Calculated properties

With r2SCAN+rVV10, we obtain for Ba4O26Ti11 (P1, triclinic) a B0 of 133 GPa.

With r2SCAN+rVV10, we obtain for Ag7GdSe8Sn3Te4Zn (P1, triclinic) a B0 of 34 GPa.

Calculations on BaSSe2Si (Pnma, orthorhombic) with r²SCAN yield a B0 of 35 GPa.

Calculations on BFe3Ga (R-3m, rhombohedral) with r²SCAN yield a B0 of 136 GPa.

With r²SCAN, we obtain for Al2In6N10SnZn (P21, monoclinic) a B0 of 155 GPa.

With r²SCAN, we obtain for Sc4C2SbHF (P63mc, hexagonal) a B0 of 115 GPa.

With r²SCAN, we obtain for CuFeNi2 (P4/mmm, tetragonal) a B0 of 195 GPa.

With r2SCAN+rVV10, we obtain for I6Li2Pa (P-31c, trigonal) a B0 of 18 GPa.

Calculations on ordered Na0.5Li0.5InTe2 (R-3m, rhombohedral) with r2SCAN+rVV10 yield a B0 of 35 GPa.

Calculations on IrMoPt7 (Fmm2, orthorhombic) with LDA yield a B0 of 315 GPa.

Calculations on CdMg14Pb (P-3m1, trigonal) with r²SCAN yield a B0 of 41 GPa.

With r2SCAN+rVV10, we obtain for Al2CuF15In2 (R-3c, rhombohedral) a B0 of 48 GPa.

With r2SCAN+rVV10, we obtain for Be3WN4 (P63mc) a B0 of 199 GPa.

Calculations on K4Mg25 (I-43m, cubic) with r²SCAN yield a B0 of 27 GPa.

With r2SCAN+U+rVV10, we obtain for F12NiV2 (R-3, rhombohedral) a B0 of 26 GPa.

With r²SCAN, we obtain for Cu6LiO8 (Fm-3m, cubic) a B0 of 141 GPa.

With r²SCAN, we obtain for Ca8GeHf3O16 (P21/m, monoclinic) a B0 of 116 GPa.

With r2SCAN+U, we obtain for NaCaMnV2(PO4)3 (C2/c) a B0 of 115 GPa.

With r²SCAN, we obtain for Na7SrAl8O15N (P1) a B0 of 86 GPa.

With r2SCAN+rVV10, we obtain for C2Na2Pd (P-3m1, trigonal) a B0 of 51 GPa.

Calculations on BCNb (Cmcm, orthorhombic) with r²SCAN yield a B0 of 288 GPa.

Calculations on Bi3RhSe8Y12 (C2/m, monoclinic) with r²SCAN yield a B0 of 66 GPa.

Calculations on Bi3Sc3Zr2 (P63/mcm, hexagonal) with r2SCAN+rVV10 yield a B0 of 86 GPa.

Calculations on O6RuTa2 (P42/mnm, tetragonal) with r²SCAN yield a B0 of 237 GPa.